LAK on r²SCAN geometries predicts that a Zn atom (bonded to 4 O; 2.45 Å from the defect) at interstitial H (charge -1; as a hydroxyl; nearest metals Ga at 2.4 Å, Zn at 2.5 Å, Zn at 2.5 Å, In at 2.6 Å and In at 3.1 Å) in low-density non-crystalline InGaZnO$_4$ (mass density 5.24 g/cm³) (remark: such values missed their lab check; a learned potential made the glass; metals trap two of the electrons, and in HSE06 such forms are almost never as stable as charge +1; includes a lasting rearrangement of the glass) has a quadrupole coupling C_Q of ⁶⁷Zn of 28.2 MHz.